Simulation summary

When aqueous [MoO3(C2H4NO2)]⁻ (distorted trigonal bipyramidal, singlet, ligand bound by 1 O on N and 1 carbonyl O, protonated at amide N; ligand, in any protonation state: acetohydroxamate) is calculated with B3LYP-D4/C-PCM with no outer waters, the bond length from Mo to the ligand's O on N is 2.065 Å, the bond length from Mo to the ligand's carbonyl O is 2.270 Å and the bond length from Mo to oxo is 1.740 Å.